compound, symmetry, theory, remark, surface formation energy [J m-2]
orthorhombic CCa3Os (101), Pmmm, r2SCAN+rVV10, perhaps lowered by a distortion, 0.8
tetragonal B4Ir4KLi (001), P4/mmm, DFT-PBE, -, 0.4
orthorhombic cesium stannate (001), Cmcm, vdW-DF-cx, -, 0.6
monoclinic F2GeO (100), P2_1/c, r2SCAN+rVV10, -, 0.2